Calculated properties

According to LAK on r2SCAN geometries, a Zn atom (bonded to 4 O; 3.79 Å from the defect) at an O vacancy holding one H (charge -1; as H on metal; the missing O was bonded to 1 In, 1 Ga and 2 Zn; nearest metals Zn at 1.9 Å, Zn at 2.0 Å, Ga at 2.0 Å, In at 2.2 Å and Zn at 2.8 Å) in amorphous indium gallium zinc oxide with an atomic ratio of In:Ga:Zn = 1:3:6 (remark: such values missed their lab check; a learned potential made the glass; it may ionize in a larger cell; metals trap two of the electrons, and in HSE06 such forms are almost never as stable as charge +1) has a ⁶⁷Zn quadrupole coupling C_Q (eQV_zz/h) of 27.0 MHz. According to r²SCAN, a Zn atom (bonded to 5 O; 3.94 Å from the defect) at an O vacancy (charge 0; the missing O was bonded to 1 Ga and 2 Zn; nearest metals Ga at 1.5 Å, Zn at 1.7 Å, Zn at 2.2 Å, Zn at 3.1 Å and Zn at 3.2 Å) in amorphous In-Ga-Zn oxide (In:Ga:Zn = 1:1:4) (remark: such values missed their lab check; a learned potential made the glass) has a ⁶⁷Zn quadrupole coupling C_Q (eQV_zz/h) of -27.8 MHz and a η (EFG) of 0.19. According to r²SCAN, a Zn atom (bonded to 5 O; 3.98 Å from the defect) at an O vacancy holding one H (charge +1; as H on metal; the missing O was bonded to 4 Zn; nearest metals Zn at 1.9 Å, Zn at 1.9 Å, Zn at 2.1 Å, Zn at 2.6 Å and Zn at 3.2 Å) in amorphous indium zinc oxide with an atomic In:Zn ratio of 1:5 (remark: such values missed their lab check; a learned potential made the glass) has a ⁶⁷Zn quadrupole coupling C_Q (eQV_zz/h) of 21.7 MHz and a η (EFG) of 0.84. At the r²SCAN level, a Zn atom (bonded to 4 O at 1.91 to 1.99 Å) in amorphous gallium zinc oxide with an atomic Ga:Zn ratio of 1:5 (melt-quench model no. 7, without defects) (remark: such values missed their lab check; a learned potential made the glass) shows a ⁶⁷Zn quadrupole coupling C_Q (eQV_zz/h) of 15.6 MHz and a η (EFG) of 0.71. According to HSE06 on r2SCAN geometries, a Zn atom (bonded to 4 O; 4.00 Å from the defect) at interstitial H (charge +1; as a hydroxyl; nearest metals Zn at 2.4 Å, Ga at 2.4 Å, Ga at 2.5 Å, Zn at 2.6 Å and Ga at 2.7 Å) in amorphous Ga-Zn oxide (Ga:Zn = 2:1) (remark: such values missed their lab check; a learned potential made the glass) has a ⁶⁷Zn quadrupole coupling C_Q (eQV_zz/h) of 17.6 MHz. At the HSE06 on r2SCAN geometries level, a Zn atom (bonded to 5 O; 2.36 Å from the defect) at interstitial H (charge -1; as a hydroxyl; nearest metals Zn at 2.4 Å, Zn at 2.4 Å, Zn at 2.4 Å, Ga at 2.6 Å and In at 2.7 Å) in amorphous In-Ga-Zn oxide (In:Ga:Zn = 5:1:6) (remark: such values missed their lab check; a learned potential made the glass; it may ionize in a larger cell; metals trap two of the electrons, and in HSE06 such forms are almost never as stable as charge +1; includes a lasting rearrangement of the glass; the sign means little, as η is near 1) shows a ⁶⁷Zn quadrupole coupling C_Q (eQV_zz/h) of -20.2 MHz. At the LAK on r2SCAN geometries level, a Zn atom (neighbours O at 1.98, 2.02 and 2.04 Å; H at 1.70 Å; nearest metal Zn at 2.92 Å; 1.7 Å from the defect) at an O vacancy holding one H (charge +1; as H on metal; the missing O was bonded to 2 In and 2 Zn; nearest metals In at 1.9 Å, Zn at 2.0 Å, Zn at 2.4 Å, In at 2.6 Å and Ga at 3.5 Å) in amorphous indium gallium zinc oxide with an atomic ratio of In:Ga:Zn = 5:1:3 (remark: such values missed their lab check; a learned potential made the glass) shows a ⁶⁷Zn quadrupole coupling C_Q (eQV_zz/h) of -14.3 MHz and a η (EFG) of 0.52. At the HSE06 on r2SCAN geometries level, a Zn atom (bonded to 4 O; 3.91 Å from the defect) at an O vacancy (charge 0; the missing O was bonded to 3 In and 1 Zn; nearest metals In at 1.9 Å, Zn at 2.3 Å, In at 2.4 Å, In at 2.5 Å and Zn at 2.8 Å) in amorphous In-Ga-Zn oxide (In:Ga:Zn = 2:1:3) (remark: such values missed their lab check; a learned potential made the glass; it may ionize in a larger cell) shows a ⁶⁷Zn quadrupole coupling C_Q (eQV_zz/h) of -17.0 MHz.